Computed values

At the optB88-vdW level, MgSnS2 (P4/nmm) (at 2 GPa) shows a CBM effective mass of 0.76 m₀.

According to r2SCAN+D3(BJ), montroydite (HgO) (Pnma) (+1.5% shear strain between [001] and [100]) (remark: doubtful) has a CBM effective mass of 1.06 m₀.

At the PBE level, TaNbV2O10 (Pm) (+1% biaxial strain in the (100) plane) shows a CBM effective mass of 1.28 m₀.

According to PBEsol, Cu2ScAlO4 (P-6m2) (+3% biaxial strain in the (11-20) plane, other dimensions held) has a CBM effective mass of 0.61 m₀.